According to r2SCAN+rVV10, tetragonal Ga3Re [P42/mnm] has a density of 9.00 g/cm³, an energy above competing phases of 45 meV/atom, a cohesive energy of 4.35 eV/atom and a states at Fermi level of 0.52 per eV per atom.
At the r2SCAN level, rhombohedral Mg17YBa [R3m] shows a density of 2.23 g/cm³, an energy above competing phases of 15 meV/atom, a cohesive energy of 1.90 eV/atom and a states at Fermi level of 0.47 per eV per atom.
According to r2SCAN, tetragonal Ho2VO8P [I-4m2] has a density of 5.99 g/cm³ and an energy above competing phases of 7 meV/atom.
According to LDA, orthorhombic Ag2Ba [Imma] has a density of 7.69 g/cm³, an energy above competing phases of -25 meV/atom and a states at Fermi level of 0.34 per eV per atom.
According to r2SCAN, cubic Ga4Sb3N [P-43m] has a density of 5.81 g/cm³, an energy above competing phases of 337 meV/atom, a cohesive energy of 2.98 eV/atom and a states at Fermi level of 0.38 per eV per atom.
According to r2SCAN, hexagonal CoTiSi [P-62m] has a density of 5.82 g/cm³, an energy above competing phases of 22 meV/atom, a cohesive energy of 5.42 eV/atom and a states at Fermi level of 0.38 per eV per atom.
According to r2SCAN+rVV10, orthorhombic AlBiSe3 [Ama2] has a density of 5.38 g/cm³, an energy above competing phases of 32 meV/atom and a cohesive energy of 3.56 eV/atom.
At the r2SCAN level, AlDyO3 perovskite shows a density of 7.78 g/cm³ and an energy above competing phases of -9 meV/atom. When it is measured, the density is 7.702 g/cm³ (perovskite, from unit-cell volume).
According to r2SCAN, baghdadite (ZrCa3Si2O9) has a density of 3.49 g/cm³, an energy above competing phases of -7 meV/atom and a cohesive energy of 6.52 eV/atom. Measurements on it find a density of 3.46 g/cm³ (baghdadite, synthetic).
At the r2SCAN+rVV10 level, monoclinic Al2Se2S [Cc] shows a density of 3.40 g/cm³, an energy above competing phases of 14 meV/atom and a cohesive energy of 4.26 eV/atom.
At the r2SCAN level, alpha-NbO2 [I41/a] shows a density of 5.88 g/cm³, an energy above competing phases of -20 meV/atom and a cohesive energy of 6.83 eV/atom. Measurements on NbO2 (I41/a) find a density of 5.9 g/cm³ (tetragonal, theoretical density) and a cohesive energy of 6.9272 eV per atom (tetragonal, 0 K).
According to r2SCAN, KRh2Ge2 [I4/mmm] has a density of 6.38 g/cm³, an energy above competing phases of 10 meV/atom, a cohesive energy of 4.40 eV/atom and a states at Fermi level of 0.35 per eV per atom.
According to r2SCAN+rVV10, orthorhombic AlGaP2S8 [P222] has a density of 2.28 g/cm³, an energy above competing phases of 38 meV/atom and a cohesive energy of 3.77 eV/atom.
At the r2SCAN level, Ba2Pd3 [Cmcm] shows a density of 7.10 g/cm³, an energy above competing phases of 80 meV/atom, a cohesive energy of 3.82 eV/atom and a states at Fermi level of 0.19 per eV per atom.
According to HSE06, triclinic Y16GeC7S8 [P-1] has a density of 4.89 g/cm³ and an energy above competing phases of 35 meV/atom.
According to r2SCAN+rVV10, trigonal Mn3Ta [P3m1] has a density of 10.42 g/cm³, an energy above competing phases of 17 meV/atom, a cohesive energy of 4.74 eV/atom and a states at Fermi level of 0.63 per eV per atom.